Computed values

| formula | space group | case | functional | remark | result |
|---|---|---|---|---|---|
| 4H-SiC | P63mc | C on Si's site next to S on C's site, 4H polytype, charge +1, spin 1/2, on the hexagonal site of C and the quasi-cubic site of Si, about Cs symmetry | PBEsol on HSE06 geometries | - | net spin on all the C atoms 0.66 electrons; net spin on all the S atoms 0.04 electrons; net spin on all the Si atoms 0.30 electrons |
| decomposition of surface-bound CH₃CH₂I to surface-bound CH₃CHI and H on Mo(110) with 4.5 coadsorbed N(CH₃)₂ per nm² | - | slab area 1.12 × 10⁻¹⁴ cm² per cell | rev-vdW-DF2 | this method missed its lab check on clean surfaces' barriers; the program warned about an electronic state; the layer rearranges into a higher form than its reference, and a lower one may exist; a reactant or product has no intact minimum; further bonds break past the saddle | activation barrier from the adsorbed reactant 1.87 eV |
| H-terminated Si(100)-(2×1) (one H per dimer atom) | - | gain peak (mostly the bend of CH bonded to two C and Ru) in the infrared difference spectrum (after less before, reacting groups only, field normal to the surface, 20 cm-1 line width) of the step Si-H* + Ru(EtCp)(dmpd) → Si-Ru(EtCp)* + Hdmpd (dmpd = 2,4-dimethylpentadienyl), computational cell 1.2 nm² in area | r2SCAN+rVV10 | the product may have lower forms | harmonic wavenumber 1328 cm-1 |
| V_O–2F complex near the SiO₂/4H-SiC(11-20) interface | - | 0.6 Å deep in a-SiO₂, measured from interface 1 | HISS | one site in one model; shallow levels aren't counted | stable charge across the gap of 4H-SiC 0.00 e |
| H-terminated Ge(100)-(2×1) with one H per dimer atom | - | reaction Ge-H* + Si2Cl6 → Ge-Si(SiCl3)Cl2* + HCl (ligand exchange on a hydrogen-ended surface; SiCl3 = trichlorosilyl), slab model with a 1.28 nm² lateral cell | ωB97M-V//r2SCAN+rVV10 | not checked against measurements | adsorption energy before reaction (negative if bound) -0.67 eV; reaction energy (from the separated reactants to the separated products) 0.08 eV; reaction energy (from the separated reactants to the separated products, at the best site found) 0.02 eV; reaction energy (from the separated reactants to the adsorbed products, before desorption) -0.06 eV; desorption energy of the gaseous product 0.14 eV |
| amorphous indium gallium zinc oxide with an atomic ratio of In:Ga:Zn = 1:3:2 | - | In atom (bonded to 6 O at 2.05 to 2.48 Å), defect-free quenched configuration #8 | r2SCAN | such values missed their lab check, which had only other elements; a learned potential made the glass | quadrupole coupling C_Q of ¹¹⁵In 259 MHz; field-gradient asymmetry η 0.87 |
| lone Ni adatom on bare wurtzite ZnO(10-10) | - | - | transition-state theory on PBEsol with r2SCAN+rVV10's prefactor | the same calculation in r2SCAN+rVV10 missed its lab check on barriers; the adatom is metastable, as it's lower once it enters or rearranges the surface; assumes that the spin changes freely along the path | rate per path of hopping in the second easiest direction (25 °C) 3.4e-10 s⁻¹; rate per path of hopping in the second easiest direction (100 °C) 9.9e-06 s⁻¹; rate per path of hopping in the second easiest direction (250 °C) 1.2 s⁻¹; rate per path of hopping in the second easiest direction (400 °C) 810 s⁻¹ |
| SiO₂(101) (α-cristobalite, 4.9 single silanols/nm²) | - | reaction O-H* + InEt3 → O-InEt2* + C2H6 (first ligand exchange), simulation box cross-sectional area: 1.63 nm2 | transition-state theory on HSE06-D3(BJ)//r2SCAN+rVV10 | r2SCAN+rVV10 missed its lab check on barriers | log10 of the rate constant of crossing the barrier in s⁻¹ (from the adsorbed state, 100 °C) 5.6; log10 of the rate constant of crossing the barrier in s⁻¹ (from the adsorbed state, 200 °C) 7.0; log10 of the rate constant of crossing the barrier in s⁻¹ (from the adsorbed state, 300 °C) 8.0; log10 of the rate constant of crossing the barrier in s⁻¹ (from the adsorbed state, 400 °C) 8.6 |
| O vacancy with 2 N in place of 2 O beside it near the interface of orthorhombic HfO2(100) on amorphous SiO2 | - | offset 0.7 Å from interface no. 1 toward the interior of the orthorhombic HfO₂ | r2SCAN | one site in one model; involves a charge at which two N have bonded as N2 or its anion; the defect moves or rebonds away from this site; includes a wider rearrangement of the stack; the same calculation in HSE06 missed its lab check | transition level above valence band of orthorhombic HfO2 (+4/+3) 1.54 eV; transition level above valence band of orthorhombic HfO2 (+3/0) 2.67 eV |
| hydrogen adatom on gold (111) | - | - | transition-state theory on PBEsol with r2SCAN+rVV10's prefactor | the same calculation in r2SCAN+rVV10 missed its lab check on barriers; only a scale, as the barrier is under 3 kT | rate per path of hopping in the easiest direction (25 °C) 1e+12 s⁻¹; rate per path of hopping in the easiest direction (100 °C) 1.6e+12 s⁻¹; rate per path of hopping in the easiest direction (250 °C) 2.9e+12 s⁻¹; rate per path of hopping in the easiest direction (400 °C) 3.9e+12 s⁻¹ |
| dissociation of adsorbed Al(iPr-amd)(CH₃)₂ into adsorbed Al(CH₃)₂ and adsorbed iPr-amd on Al-terminated NiAl(100) | - | iPr-amd: N,N'-diisopropylacetamidinate | harmonic transition-state theory on RPBE//rev-vdW-DF2 | - | log10 of the backward rate constant in s⁻¹ (300 °C, per site at unit coverages) -3.7; log10 of the reaction probability per collision from the gas (300 °C) -15.2 |
| amorphous In-Zn oxide (In:Zn = 2:1) | - | O atom (of a hydroxyl; neighbours Zn at 1.98 Å (which has 5 O), Zn at 2.19 Å (5 O), In at 2.28 Å (4 O); H at 0.976 Å; 0.98 Å from the defect) at interstitial H (charge -1; as a hydroxyl; nearest metals Zn at 2.5 Å, Zn at 2.7 Å, In at 2.7 Å, In at 3.0 Å and In at 3.0 Å) | LAK on r2SCAN geometries | such values missed their lab check; a learned potential made the glass; the structure isn't a minimum in HSE06; it may ionize in a larger cell; metals trap two of the electrons, and in HSE06 such forms are almost never as stable as charge +1; includes a lasting rearrangement of the glass | quadrupole coupling C_Q of ¹⁷O -5.98 MHz; field-gradient asymmetry η 0.17 |
| amorphous indium gallium zinc oxide with an atomic ratio of In:Ga:Zn = 1:4:1 | - | O atom (bonded to 1 In, 2 Ga and 1 Zn; 2.93 Å from the defect) at an O vacancy (charge 0; the missing O was bonded to 1 In, 1 Ga and 1 Zn; nearest metals Ga at 1.5 Å, In at 1.6 Å, Zn at 2.2 Å, Ga at 3.3 Å and Ga at 3.6 Å) | LAK on r2SCAN geometries | such values missed their lab check; a learned potential made the glass | quadrupole coupling C_Q of ¹⁷O 3.41 MHz |
| freestanding (-111)-oriented monoclinic ZrO₂ (P21/c) thin film with a thickness of 6 cation layers | - | with 2 H2O taken up on each face, doped with 1 La for Zr and 1 interstitial H per 44 Å² cell, dopants in the outermost cation layer | LDA on r2SCAN+rVV10 geometries | the same calculation in r2SCAN+rVV10 missed its lab check | segregation energy from the film's middle (negative if favorable) -1.393 eV per La |
| α-Ga2O3 | R-3c | W on Ga's site, charge +3 | PBEsol | - | distance from W to O (the 3 nearest O) 1.85 Å; stretching force constant between W and O (the 3 nearest O) 20.6 eV/Å²; distance from W to O (the 4th to 6th nearest O) 2.02 Å; stretching force constant between W and O (the 4th to 6th nearest O) 6.1 eV/Å² |
| zirconium nitride | Fm-3m, #225 | fully relaxed (111)[-1-12] shear deformation | r2SCAN | - | stiffness of the softest long-wavelength acoustic wave (at 14% shear strain) 79.5 GPa; stiffness of the softest long-wavelength acoustic wave (at 17.5% shear strain) 57.6 GPa |
| shorted FeCAP made of (001)-oriented Pca21 Hf₀.₅Zr₀.₅O₂ and Mo(110) electrodes | - | 8 cation planes thick, ordered alloy, bcc Mo strained to fit the film, abrupt single-domain model, polarization counted from cubic fluorite, with 1/2 O removed and 1/2 F added for each outermost cation at its top interface, polarized toward the top interface | r2SCAN+rVV10 | not checked against measurements | shift of the top interface's electron barrier from the stoichiometric interface's 0.15 eV |
| trimolybdenum silicide | Pm-3n, #223 | S hopping between interstitial positions | PBEsol on rescaled r2SCAN geometries | not checked against measurements | migration barrier for diffusion in three dimensions (without zero-point energy) 0.30 eV; migration barrier for diffusion in three dimensions (with zero-point energy from r2SCAN) 0.28 eV |
| reaction Rh(CH2CHCHCH2)(Cp)* → Rh(CH2CHCHCH)(Cp)* + H* on Rh(111) precovered with 7.6 CO per nm² | - | slab area 1.57 × 10⁻¹⁴ cm² per cell | r2SCAN+rVV10//rev-vdW-DF2 | the same calculation in rev-vdW-DF2 missed its lab check on clean surfaces' barriers; an adsorbate's ring lies on the surface, and has nearly left its metal; only an estimate, as no saddle converged; the slab's lower magnetic state isn't used | activation barrier from the adsorbed reactant 1.02 eV |
| gallium arsenide | - | Cr in an interstitial position (Crᵢ), q = +1, 5 unpaired spins | HSE06 | - | distance from Cr to As (the 4 nearest As) 2.55 Å; stretching force constant between Cr and As (the 4 nearest As) 4.2 eV/Å²; distance from Cr to Ga (the 6 nearest Ga) 2.89 Å; stretching force constant between Cr and Ga (the 6 nearest Ga) 1.2 eV/Å² |
| gallium zinc oxide (amorphous, 1 Ga per 1 Zn) | - | Zn atom (bonded to 4 O; 3.78 Å from the defect) at interstitial H (charge +1; as a hydroxyl; nearest metals Ga at 2.4 Å, Zn at 2.5 Å, Ga at 2.6 Å, Zn at 3.1 Å and Zn at 3.1 Å) | r2SCAN | not checked against measurements; a learned potential made the glass; includes a lasting rearrangement of the glass; without the cell's charged background, about 0.2 eV higher per unit of positive charge; with the core hole its sign may differ | initial-state Zn 1s binding-energy shift (relative to its element's mean in the defect-free film) -0.41 eV; initial-state Zn 1s binding-energy shift (relative to the same atom without the defect) -0.01 eV |
| hydroxylated hexagonal La₂O₃(0001) surface at a coverage of 10.0 OH nm⁻² | - | Cl atom (in Cl3Si; bonded to Si; one of 3 alike) of reacted SiCl4 (split into Cl3Si (on O) and Cl (on La)), coverage 0.83 × 10¹⁴ cm⁻² | r2SCAN+rVV10 | one of several forms of this termination; the surface is metastable, as it has a lower form; other products may be lower | bond length Cl-Si 2.05 Å; height above the adsorbate-free surface's top heavy atom 2.6 Å |
| amorphous InGaZnO4 with 6.9 OH per nm² | - | band of the O-H stretch of OH bonded to Ga (2 modes per cell) at the reacting site before the step O-H* + O-AlCl2* → (O)2AlCl* + HCl (earlier: AlCl3 monomer binds at O-H and loses Cl as HCl), 1.2 nm² cell | PBEsol | not checked against measurements; one small patch, and a learned potential made the glass; other bonds also changed, which the equation doesn't show | infrared intensity (per cell, field normal to the surface) 20 km/mol |
| adsorbed SiH₄ on Me-amd-precovered (2.4 nm⁻²) Ru(10-15) | - | 1.69 nm² cell, Me-amd: N,N'-dimethylacetamidinate | optB88-vdW//rev-vdW-DF2 | the same calculation in rev-vdW-DF2 missed its lab check on clean surfaces; an adsorbed state may be short-lived; only a state on top of the layer, and a chemisorbed one may have been missed; it may split as it lands | adsorption energy (negative if bound) -0.45 eV |